## Li and Al co-doped wurtzite ZnO (25% and 25% of cation sites, respectively), zero pressure, one Zn<sub>24</sub>Li<sub>12</sub>Al<sub>12</sub>O<sub>48</sub> SQS, single-domain state
r²SCAN+rVV10 results
remark: not checked against measurements
piezoelectric constant e33: 1.34 C/m²
piezoelectric constant e31: -0.54 C/m²
piezoelectric constant e15: -0.51 C/m²
piezoelectric constant e31,f of a clamped film: -1.15 C/m²

## β-Si<sub>3</sub>N<sub>4</sub>(0001) (NH<sub>2</sub>: 6.0 nm⁻², NH: 6.0 nm⁻²), band of the symmetric Si-C stretch of CH3 bonded to Si (mixed with the rock of CH3 bonded to Si; 2 modes per cell) at the reacting site after the step N-H* + SiMe3(NMe2) → N-SiMe2(NMe2)* + CH4, cell area 1.5 nm²
rev-vdW-DF2 results
remark: the product may have lower forms
mean length of the stretching bonds: 1.882 Å